Simulation summary

TiZrMoSi6 in P2 | r²SCAN | mean distance from the Zr site to its 10 nearest neighbours: 2.728 Å